With PBEsol, we obtain for CdHg2Te3 in #44 ((010) in-plane biaxial strain of -3%) a longest Te–neighbour distance in the first coordination sphere of 2.803 angstrom and an out-of-plane strain normal to (010) of 2.989 %.
Calculations on Sc2InN3 in P-3m1 with LDA yield an atomic volume of 11.4 Å³/atom.
With PBE, we obtain for Cl2Li5PS4 in #38 ((001) in-plane biaxial strain of -0.5%) an orientationally averaged effective hole mass (harmonic average) of 1.412 m_0, an elastic strain energy of 0.187 meV per atom and a ⟨σ_∥⟩ (tension positive) of -0.341 GPa.
Calculations on AgNi in #156 (constrained to the AgCu lattice) with PBEsol yield a DOS within ~0.2 eV of E_F of 1.139 states/eV per atom, a mean Fermi velocity ⟨v_F⟩ of 2.497 10⁵ m/s, a spin polarization ratio near the Fermi energy of -66.39 % and a maximum local spin moment of 0.566 Bohr magnetons.
Calculations on Sb in Im-3m with PBE+D3(BJ) (remark: doubtful) yield a relative total energy (R-3m phase taken as zero) of 152.1 meV per atom.
Calculations on Zn6CN2Te in Pmn21 (+3.6% biaxial strain in the (100) plane, other dimensions held) with PBE yield an orientationally averaged effective hole mass (harmonic average) of 1.476 m_0, an elastic strain energy of 9.927 meV per atom and a ⟨σ_∥⟩ (tension positive) of 2.258 GPa.
With HSEsol, we obtain for BiO6SbSr in #149 (15 GPa) a computed minimum direct band gap of 3.701 eV.
Calculations on monoclinic AlNbO4 in C2/m (-4.5% biaxial strain in the (001) plane) with PBE yield an atomic volume of 11.4 Å³/atom.